DFT results

r2SCAN+rVV10 predicts that Ba2Pt4AgBi3 (P-4m2) has a formation energy per atom of -0.60 eV atom⁻¹.

r²SCAN predicts that Ga2CuPt9 (No. 123) has a formation energy per atom of -0.33 eV atom⁻¹.

r²SCAN gives InRhNbLi (No. 216) a formation energy per atom of -0.45 eV atom⁻¹.

r²SCAN predicts that AuPd8Ba3 (No. 160) has a formation energy per atom of -0.47 eV atom⁻¹.

r²SCAN gives Hf2ZrPt (P4/mmm) a formation energy per atom of -0.57 eV atom⁻¹.

r²SCAN gives Ag3AuF6 (P21/c) a formation energy per atom of -1.19 eV atom⁻¹.

r²SCAN gives Rh5Zr2Ge (No. 55) a formation energy per atom of -0.91 eV atom⁻¹.

r²SCAN gives Zn2Na11O8 (No. 25) a formation energy per atom of -1.38 eV atom⁻¹.

r2SCAN+U gives LiVF4 (P21/c) a formation energy per atom of -3.21 eV atom⁻¹.

r2SCAN+U+rVV10 gives Cr2SrCs3Cl9 (No. 5) a formation energy per atom of -2.06 eV atom⁻¹.

r2SCAN+rVV10 gives NaCmSe2 (R-3m) a formation energy per atom of -1.88 eV atom⁻¹.

r²SCAN predicts that AlZn3La2 (No. 44) has a formation energy per atom of -0.39 eV atom⁻¹.

r2SCAN+rVV10 predicts that BiSbO3 (No. 148) has a formation energy per atom of -1.30 eV atom⁻¹.

r2SCAN+rVV10 gives Na2AgBr2Cl (I4/mmm) a formation energy per atom of -1.42 eV atom⁻¹.

r²SCAN predicts that Ti2MoTc3 (P4/mmm) has a formation energy per atom of -0.44 eV atom⁻¹.

r2SCAN+rVV10 gives InScMgSe3 (No. 63) a formation energy per atom of -1.30 eV atom⁻¹.

r²SCAN gives Pt4ScCa2Ge3 (No. 115) a formation energy per atom of -0.96 eV atom⁻¹.

r²SCAN gives ZrHgLi2F8 (No. 82) a formation energy per atom of -3.18 eV atom⁻¹.

r²SCAN gives La4RuSn8 (Pmm2) a formation energy per atom of -0.66 eV atom⁻¹.

r2SCAN+rVV10 predicts that C8H4Br3N (No. 14) has a formation energy per atom of 0.07 eV atom⁻¹.

r²SCAN predicts that Ni9HfSi2 (No. 123) has a formation energy per atom of -0.43 eV atom⁻¹.

r2SCAN+U predicts that PuMn3Cs2F12 (No. 12) has a formation energy per atom of -3.23 eV atom⁻¹.

r²SCAN predicts that In2Cu2PdFeZr2 (No. 115) has a formation energy per atom of -0.34 eV atom⁻¹.

r2SCAN+rVV10 predicts that C6H4Cl4GaNSTe (No. 2) has a formation energy per atom of -0.33 eV atom⁻¹.

r2SCAN+U+rVV10 predicts that VYCsBr6 (No. 149) has a formation energy per atom of -1.80 eV atom⁻¹.

r2SCAN+U gives U2ThK3O9 (No. 156) a formation energy per atom of -3.18 eV atom⁻¹.

r²SCAN predicts that BaNi10P6 (Cmce) has a formation energy per atom of -0.68 eV atom⁻¹.

r²SCAN gives ScAu2Al2 (P4/nmm) a formation energy per atom of -0.62 eV atom⁻¹.

r²SCAN gives HfInCuTe2S (No. 63) a formation energy per atom of -0.74 eV atom⁻¹.

r2SCAN+rVV10 gives FeCH3PO3·H2O (No. 4) a formation energy per atom of -1.17 eV atom⁻¹.

r2SCAN+rVV10 predicts that CaLaAuTe3 (P21/m) has a formation energy per atom of -1.37 eV atom⁻¹.

r²SCAN predicts that V2RhBaO8 (No. 147) has a formation energy per atom of -2.31 eV atom⁻¹.